First-principles data

Compound  Space group  Case  Theory  Result
luzonite-type In0.25Ga0.75P  P-43m  -  DFT-r2SCAN  hole Fröhlich polaron binding energy 12 meV; large-polaron binding energy for electrons 7 meV
VInSbF6  P3  -  r2SCAN+U+rVV10 and HSE06  static k value 16.2
K3Ag3As2  R-3m  at 300 K  r2SCAN+rVV10  phonon thermal conductivity (κph) 0.95 W/(m K); isotopically pure lattice thermal conductivity 0.95 W/(m K); phonon thermal conductivity κph in grains of size 100 nm 0.81 W/(m K); lattice thermal diffusivity (D_lat) 0.63 mm²/s; constant-volume heat capacity 1.50 MJ/(m³ K); mode-heat-capacity-weighted average anharmonic linewidth as a percentage of frequency 3.4
BaGaNbO5  C2/c  holes  r2SCAN+SOC  Seebeck coefficient at 300 K and a carrier concentration of 1e+18 cm⁻³ 710 μV/K; Seebeck coefficient at 300 K and a carrier concentration of 1e+19 cm⁻³ 512 μV/K; Seebeck coefficient at 300 K and a carrier concentration of 1e+20 cm⁻³ 315 μV/K; Seebeck coefficient at 300 K and a carrier concentration of 1e+21 cm⁻³ 127 μV/K
V2Mg3O8  R-3m  -  DFT-HSE06  ion-clamped dielectric constant 3.36; index of refraction 1.83; refractive index anisotropy (Δn) 0.027; normal-incidence reflectance below the band gap 0.087; clamped-ion polarisability 15.0 Å³ per formula unit
Sr2CuO2Cl2  I4/mmm  at 600 K  DFT-r2SCAN  phonon frequency below which 50% of the heat is carried 81 1/cm; phonon frequency below which 90% of the heat is carried 266 1/cm
La2O4  C2/m  n-type conduction  HSE06+SOC  highest power factor normalised by the relaxation time at 300 K 8.7 ×10¹⁰ W/(m K² s); highest power factor normalised by the relaxation time at 600 K 31 ×10¹⁰ W/(m K² s); highest power factor normalised by the relaxation time at 900 K 52 ×10¹⁰ W/(m K² s)
IrBa2O5  Pnma  -  DFT-r2SCAN  gravimetric heat capacity at constant volume (298 K) 0.298 J/g·K